Computed values

crystal  symmetry  theory  result
Hf₂ON₂  C2/c  r2SCAN meta-GGA  effective mass of holes in the [10−1] direction 1.3 m₀; hole effective mass along the b axis 2.0 m₀; hole mass 24° off [101] 3.0 m₀
TlPuH₂Cl₈  P-1  r²SCAN+rVV10  hole mass 11° off [01−1] 0.65 m₀; hole effective mass mh* at 12° from the (100) normal 2.0 m₀